Computed values

Crystal; Case; Theory; TS bond length of the new H-C bond [angstrom]; Saddle-point distance R(Al···C) of the bond broken in the reaction [angstrom]; TS imaginary frequency (lower bound) [cm^-1]
α-cristobalite SiO2(101) with 4.9 single silanols per nm²; "reaction O-AlEt2* + H → O-AlEt* + C2H6 (ligand's removal by a hydrogen atom; following O-H* + AlEt3 → O-AlEt2* + C2H6; the grafted Al is bonded to one O and one OH of the surface), 1.63 nm² cell"; r2SCAN+rVV10; 1.50; 2.15; 1168